Within PBEsol, Ba3Sc2Cu2O5Se2 (I4/mmm) is found to have a mh* (harmonic average over directions) of 0.818 m_0.
Within HSE06+D3(BJ), SbAs3O2S4 (Cm) (remark: doubtful) is found to have a mh* (harmonic average over directions) of 3.082 m_0.
Within mBEEF, Cs2HgSe (Fm-3m) (remark: doubtful) is found to have a mh* (harmonic average over directions) of 1.332 m_0.
Within r²SCAN, Fr2LuAgI5Br (I4mm) is found to have a mh* (harmonic average over directions) of 0.603 m_0, a maximum zone-centre vibrational frequency of the computational cell of 158.8 cm-1 and a mixing enthalpy with respect to Fm-3m Fr2LuAgBr6 and Fm-3m Fr2LuAgI6 of 4.184 meV/atom.
Sr2HfZr2O8 (C2/m) was studied in rVV10, where its mh* (harmonic average over directions) equals 2.264 m_0.
Within PBEsol, AgZn2GaS4 (I-42m) is found to have a mh* (harmonic average over directions) of 0.448 m_0, a Hill-averaged shear modulus GH of 28.40 GPa, an E_Hill of 75.79 GPa, a C11 of 100.5 GPa, a C12 of 65.09 GPa and a C13 of 64.45 GPa.
Within TASK, Mg4GeSe3S2 (Cm) is found to have a mh* (harmonic average over directions) of 0.187 m_0.
YAl2GaN4 (Pm) was studied in PBEsol, where its mh* (harmonic average over directions) equals 2.284 m_0, its Hill-averaged shear modulus GH equals 64.01 GPa, its E_Hill equals 169.9 GPa, its Hill-averaged Poisson ratio equals 0.327 and its longitudinal sound speed in the polycrystalline material equals 7.434 km/s.
Ca3SSe2 (P-3m1) was studied in optPBE-vdW, where its mh* (harmonic average over directions) equals 0.466 m_0, its Hill-averaged shear modulus GH equals 35.80 GPa, its E_Hill equals 87.33 GPa, its C11 equals 97.12 GPa and its C12 equals 26.26 GPa.
ScTaN2O (Pmc21) was studied in AM05, where its mh* (harmonic average over directions) equals 0.644 m_0.
Cd2Zn3S3Se2 (R3m) was studied in PBEsol, where its mh* (harmonic average over directions) equals 0.332 m_0, its Hill-averaged shear modulus GH equals 23.47 GPa, its E_Hill equals 62.74 GPa, its C11 equals 94.02 GPa and its C12 equals 48.66 GPa.
LiCaAs (P-6m2) was studied in r²SCAN (remark: doubtful), where its mh* (harmonic average over directions) equals 0.745 m_0.
Within r²SCAN, RbBaSb (P4/nmm) (remark: doubtful) is found to have a mh* (harmonic average over directions) of 1.230 m_0.
SnC5Si2 (I-4) was studied in TASK, where its mh* (harmonic average over directions) equals 0.401 m_0.
Ba3Ca3BiSb2H3 (R32) was studied in AM05, where its mh* (harmonic average over directions) equals 0.790 m_0 and its mixing enthalpy with respect to P-6m2 BaCaBiH and P-6m2 BaCaSbH equals 0.496 meV/atom.
Within TASK, MgGa2Se3Te (P1) is found to have a mh* (harmonic average over directions) of 0.544 m_0.